Simulation summary

Calculations on TbCo2In [Pmma] with r2SCAN yield a net non-4f magnetic moment of 0.00 μB per formula unit.
With r2SCAN, we obtain for Pr3RuO7 [Amm2] a net non-4f magnetic moment of 0.00 μB per formula unit.
Calculations on KTbCu2F8 [I422] with r2SCAN yield a net non-4f magnetic moment of 0.00 μB per formula unit.
Calculations on Ho5Tc2O12 [C2/m] with r2SCAN yield a net non-4f magnetic moment of 0.00 μB per formula unit.
With r2SCAN, we obtain for PrFe2Si2 [I4/mmm] a net non-4f magnetic moment of 5.11 μB per formula unit, a magnetisation excluding the 4f contribution of 0.71 T and a degree of spin polarisation at the Fermi energy in per cent (4f moments omitted) of 6.
Calculations on HoFe4Al8 [I4/mmm] with r2SCAN yield a net non-4f magnetic moment of 7 μB per formula unit, a magnetisation excluding the 4f contribution of 0.43 T and a degree of spin polarisation at the Fermi energy in per cent (4f moments omitted) of -45.
With r2SCAN, we obtain for ErMnSn2 [Pbam] a net non-4f magnetic moment of 3.66 μB per formula unit, a magnetisation excluding the 4f contribution of 0.47 T and a degree of spin polarisation at the Fermi energy in per cent (4f moments omitted) of -20.
Calculations on NdNi5Sn [P63/mmc] with r2SCAN yield a net non-4f magnetic moment of 0.00 μB per formula unit.
With r²SCAN+U, we obtain for LaSmCr2O8 [I-4m2] a net non-4f magnetic moment of 0.00 μB per formula unit.
With r2SCAN, we obtain for Pr3ReO7 [Cmcm] a net non-4f magnetic moment of 0.00 μB per formula unit.
With r2SCAN, we obtain for TbCo3B2 [P6/mmm] a net non-4f magnetic moment of 0.00 μB per formula unit.
With r2SCAN, we obtain for Cs2HoNp3O12 [R-3m] (remark: 4f levels left out) a net non-4f magnetic moment of 2 μB per formula unit, a magnetisation excluding the 4f contribution of 0.069 T and a degree of spin polarisation at the Fermi energy in per cent (4f moments omitted) of 100.
Calculations on Ho3ReO7 [C2221] with r2SCAN yield a net non-4f magnetic moment of 0.00 μB per formula unit.
Calculations on NaNdCu2F8 [I422] with r2SCAN yield a net non-4f magnetic moment of 0.00 μB per formula unit.
Calculations on CrB-type PrGa with r2SCAN yield a net non-4f magnetic moment of 0.26 μB per formula unit, a magnetisation excluding the 4f contribution of 0.056 T and a degree of spin polarisation at the Fermi energy in per cent (4f moments omitted) of 42.
With r²SCAN+rVV10, we obtain for Rb2Pr2USe6 [C2/m] a net non-4f magnetic moment of 0.00 μB per formula unit.
Calculations on BaNdCuO2(BO3) [P4bm] with r²SCAN+U yield a net non-4f magnetic moment of 0.00 μB per formula unit.
With r2SCAN, we obtain for Sm3MnAlS7 [P63] a net non-4f magnetic moment of 0.00 μB per formula unit.
With r2SCAN, we obtain for ErTiGe [P4/nmm] a net non-4f magnetic moment of 0.50 μB per formula unit, a magnetisation excluding the 4f contribution of 0.095 T and a degree of spin polarisation at the Fermi energy in per cent (4f moments omitted) of -33.
Calculations on dysprosium chromate [I4122] with r²SCAN+U yield a net non-4f magnetic moment of 1 μB per formula unit and a magnetisation excluding the 4f contribution of 0.15 T.
Calculations on NdCo2Ge2 [I4/mmm] with r2SCAN yield a net non-4f magnetic moment of 0.00 μB per formula unit.
Calculations on NaDyNiWO6 [P21] with r²SCAN+U yield a net non-4f magnetic moment of 0.00 μB per formula unit.
With r2SCAN, we obtain for HoMn2Ge2 [I4/mmm] a net non-4f magnetic moment of 0.00 μB per formula unit.
With r²SCAN+U, we obtain for BaNd2Mn2O7 [I4/mmm] (remark: 4f levels left out) a net non-4f magnetic moment of 8 μB per formula unit, a magnetisation excluding the 4f contribution of 0.59 T and a degree of spin polarisation at the Fermi energy in per cent (4f moments omitted) of 100.